[SevenNet-0 (machine-learned potential)] Ag7Cd (Fm-3m, no. 225), in the Ag7In lattice: longitudinal speed of sound in a polycrystal = 3.252 km/s, transverse speed of sound in a polycrystal = 1.231 km/s, elastic Debye temperature = 157.0 K
[rSCAN] Hf2ZrGeSe8 (Cmmm): density of states within about 0.4 eV of the Fermi level = 0.380 states/eV per atom
[BEEF-vdW] PtCu3Al6 (P3m1, no. 156), biaxially strained by -1.2% in the (0001) plane: calculated band gap = 0.00 eV
[rev-vdW-DF2] Al3TeSe2 (C2/m): energy of formation = -0.59 eV/atom